Simulation summary

HSE06 hybrid DFT gives a single oxygen vacancy near the interface between (100)-oriented orthorhombic HfO2 and the amorphous SiO2 beneath it (5.0 Å into the amorphous SiO2 from interface 1, total charge 0, reaction: Si-Si + H2O → Si-OH + H-Si) (remark: one path at one site in one model; may include a change elsewhere in the stack; the products have a lower arrangement; not checked against measurements) a final-state energy, E_FS, with the bare neutral site and H2O in the gas phase as the energy zero of -1.21 eV.